Crystal & Space group & Theory & Result \\
\hline
RuAsP & Pmn2$_1$, #31 & r²SCAN & ε$_{inf}$ 18.72; frequency of the softest optical mode at the Brillouin-zone center 139 cm^-1; max. Gamma-point phonon frequency (incl. LO/TO splitting) 466 cm^-1 \\
PdLiNaSe$_2$ & Cmc2$_1$, #36 & r2SCAN, of the electrons alone & Δn 1.304 \\
PdAgCs$_2$I$_5$ & Pmm2, #25 & r2SCAN+rVV10 & DOS effective mass of electrons m$_{de}$ 0.30 m0; electron effective mass in the lightest direction 0.29 m0; maximum directional electron effective mass 0.35 m0; energy of the next band above the CBM at the same k-point, relative to the CBM 3.53 eV; hole density-of-states effective mass 2.72 m0; smallest principal effective mass of holes 1.77 m0 \\
SnBaBr$_2$F$_2$ & P4mm, #99 & r²SCAN & formation energy per atom -2.48 eV per atom \\
NaLi$_3$S$_2$O$_8$ & P3, #143 & r²SCAN & calculated density 2.54 g cm⁻³; energy above the lowest-energy combination of other phases 12 meV per atom; energy of cohesion 4.47 eV per atom \\
Sr$_2$OI$_2$ & Ibam, #72 & r2SCAN+rVV10 & hole effective mass in the heaviest direction 3.89 m0; separation ΔE between the top valence band and the next lower band at the hole band edge 0.41 eV; smallest splitting between the lowest and next conduction bands near the conduction band minimum 1.17 eV; smallest energy separation to the next band among states near the valence band maximum 0.01 eV; magnitude of the exchange splitting of the conduction band edge 0.00 eV; magnitude of the exchange splitting of the valence band edge 0.00 eV \\
LiI·H$_2$O & Pmma, #51 & HSE & calculated E$_g$^dir 4.98 eV \\
PbLiP & P6$_3$/mmc, #194 & r2SCAN+rVV10 & calculated density 6.57 g cm⁻³; energy above the lowest-energy combination of other phases 124 meV per atom; energy of cohesion 3.04 eV per atom; DOS(E$_F$) 0.05 per eV per atom \\
LiSb$_2$As & P4/mmm, #123 & r2SCAN+rVV10 & smallest principal plasma frequency ħω_p 6.53 eV; solar-weighted absorptance of a planar surface 13 %; negative of the ratio of the real to the imaginary part of the permittivity at 300 nm 1.87 \\
SnGa$_2$Mg$_6$ & P$\bar{6}$2m, #189 & r²SCAN & cell volume per atom 21.7 Å³ per atom \\
TlICl & P21/c & DD-RSH-CAM with spin-orbit coupling & offset of the lowest direct gap above the band gap calculated with DD-RSH-CAM 0.04 eV \\
TlPd & P6$_3$/mmc, #194 & r²SCAN & formation energy per atom -0.21 eV per atom \\